Calculated properties

Q: What does r2SCAN+rVV10 with HSE06 band edges give for CuAlS2(110) (I-42d) on an InGaAs2(100) (P-4m2) [zincblende (110)] substrate?
A: The valence band offset E_v(film) − E_v(substrate) is -1.02 eV and the conduction band offset E_c(film) − E_c(substrate) is 1.56 eV.

Task: estimate the HSE06 + SOC result for AlP0.5625Sb0.4375/Zn0.1875Cd0.8125Se on InP(110).
Answer: valence band offset E_v(first layer) − E_v(second layer) 0.798 eV, calculated band gap of the first layer 1.389 eV and calculated band gap of the second layer 1.460 eV

Task: estimate the r2SCAN+rVV10 result for V5Si3(110) (I4/mcm) deposited on TbVO4(100) (I4_1/amd) (remark: this method failed a lab check: work of separation).
Answer: work of separation per unit area 2.03 J/m2

Q: What does r2SCAN+rVV10 give for Fm-3m Rh2P(110) on P-4m2 CdZnTe2(100) [zincblende (110)] (remark: this method failed a lab check: work of separation)?
A: The work of separation per unit area is 1.29 J/m2.

Q: What does r2SCAN+rVV10 with HSE06 band edges give for Yb(110) (Fm-3m) deposited on ZnGeP2(110) (I-42d) (remark: this method failed a lab check: a barrier's change between two metals on one substrate)?
A: The electron injection barrier is 0.76 eV and the hole injection barrier is 1.11 eV.

Task: estimate the dielectric-dependent PBE0 result for the a-Mg0.5Si0.5O1.09N0.27–GaN interface (remark: a learned potential made the glass).
Answer: calculated insulator band gap 6.350 eV

Q: What does r2SCAN+rVV10 give for a Cu3Au(111)/LiTaO3(10−10) stack?
A: The interfacial distance is 1.94 Å.

Q: What does DFT (r2SCAN) give for an a-SiO2/largely crystalline HfO2 stack with a dipole layer of 50% Dy/50% Ra oxide, 3.6×10¹⁴ cations cm⁻² (remark: a learned potential made the glass; this method failed its lab check)?
A: The threshold voltage shift is -0.518 V, the increase in stack thickness is 1.606 Å and the formation energy per cation from the crystalline oxide is -0.859 eV.

Q: What does r2SCAN+rVV10 with HSE06 band edges give for Pmmn CrSBr(001) on P63/m Si3N4(10-10)?
A: The valence band offset E_v(film) − E_v(substrate) is 0.71 eV and the conduction band offset E_c(film) − E_c(substrate) is -3.35 eV.

Task: estimate the r2SCAN+rVV10 with HSE06 band edges result for LuTaO4(11-1) (P2/c) on a Ca4Sb2O(001) (I4/mmm) substrate.
Answer: valence band offset E_v(film) − E_v(substrate) -4.44 eV and conduction band offset E_c(film) − E_c(substrate) -0.09 eV

Q: What does r2SCAN+rVV10 give for NiSi(001) (Pnma) deposited on Zr3GeO8(001) (I-42m)?
A: The smallest cross-interface atomic separation is 1.64 Å and the interfacial dipole energy is 0.77 eV.

Q: What does r2SCAN+rVV10 give for Ta3N5(110) (Cmcm) deposited on LaAlO3(01-12) (R-3c)?
A: The smallest cross-interface atomic separation is 1.95 Å.

Q: What does DFT (r2SCAN) give for Ag deposited on β-Ga2O3(100)?
A: The areal energy density of the interface is 1.29 J/m2.

Q: What does HSE06 + SOC give for the GaAs–Al0.6875Ga0.3125As0.8125Sb0.1875 heterointerface, pseudomorphic on GaAs(001)?
A: The conduction band offset E_c(second layer) − E_c(first layer) is 0.159 eV, the valence band offset E_v(first layer) − E_v(second layer) is 0.054 eV, the calculated band gap of the first layer is 1.304 eV and the calculated band gap of the second layer is 1.517 eV.

Q: What does r2SCAN+rVV10 give for Zn(0001) (P6_3/mmc) deposited on YSb(100) (Fm-3m)?
A: The work of separation per unit area is 0.93 J/m2, the smallest cross-interface atomic separation is 2.68 Å and the work function of the film minus that of the substrate is 0.07 eV.

Task: estimate the r2SCAN with HSE06 band edges result for TiNi deposited on GaN(000-1) (remark: this method failed its lab check).
Answer: electron injection barrier 0.33 eV and hole injection barrier 2.82 eV

Q: What does HSE06 + SOC give for the MgSe0.875Te0.125–In0.375Al0.625As heterointerface, pseudomorphic on InP(110)?
A: The valence band offset E_v(first layer) − E_v(second layer) is -1.235 eV, the calculated band gap of the first layer is 3.084 eV and the calculated band gap of the second layer is 1.559 eV.

Task: estimate the r2SCAN with hybrid band edges result for amorphous La0.6Ta0.4O1.9 on 4H-SiC (remark: a learned potential made the glass).
Answer: valence band offset E_v(semiconductor) − E_v(insulator) 2.364 eV

Task: estimate the r2SCAN+rVV10 result for MgO(100) (Fm-3m) deposited on TaN(100) (Fm-3m), which rearranged (remark: an idealized interface; this method failed its lab check).
Answer: ion-relaxed inverse interfacial capacitance C_i⁻¹ -1.7 m²/F and EOT increase with ions allowed to relax -0.6 Å

Task: estimate the r2SCAN+rVV10 with HSE06 band edges result for BeTe(110) (F-43m) on an AlInAs2(100) (P-4m2) [zincblende (110)] substrate, coincidence cell 2 (remark: not checked against measurements).
Answer: valence band offset E_v(film) − E_v(substrate) -0.28 eV and conduction band offset E_c(film) − E_c(substrate) 0.71 eV

Q: What does r2SCAN+rVV10 with HSE06 band edges give for P63/mmc Zr(0001) on R-3m CdCN2(01-12) (remark: this method failed a lab check: a barrier's change between two metals on one substrate)?
A: The electron injection barrier is 1.27 eV and the hole injection barrier is 2.33 eV.

Q: What does r2SCAN+rVV10 give for CoAsS(010) (Pca2_1) deposited on K2O(111) (Fm-3m)?
A: The work of separation per unit area is 0.50 J/m2, the smallest cross-interface atomic separation is 3.07 Å and the interfacial dipole energy is 2.83 eV.

Task: estimate the r2SCAN with HSE06 band edges result for a film of Nb3Ba on a-SiO2 (remark: a learned potential made the glass; doubtful).
Answer: hole injection barrier 6.283 eV

Task: estimate the r2SCAN+rVV10 result for BL CdCl2.
Answer: separation energy per unit area 0.184 J/m2, shear stiffness 11.9 GPa/nm and vertical separation Δz from the lower layer's top atom to the upper layer's bottom atom 2.970 Å